With r2SCAN+D3(BJ), we obtain for La_Ta (site 2 of 2) in 1T'-tantalum ditelluride (16.7% La substitution) a mean density of states in a window of roughly ±0.4 eV centred on E_F of 0.538 states/eV per atom.
With r2SCAN, we obtain for Bi_Ti× (site 2 of 2) in Ti₄InBiN₂ (P-6m2) (32-atom host supercell) a mean density of states in a window of roughly ±0.4 eV centred on E_F of 0.594 states/eV per atom.
With r2SCAN, we obtain for Sn_Ru in ordered RuCl₂.₅I₀.₅ (Amm2) (1/8 substitution) a mean density of states in a window of roughly ±0.4 eV centred on E_F of 0.575 states/eV per atom.
Calculations on Sc₂Co₃Si (P6₃/mmc) with PBEsol yield a mean density of states in a window of roughly ±0.4 eV centred on E_F of 0.975 states/eV per atom.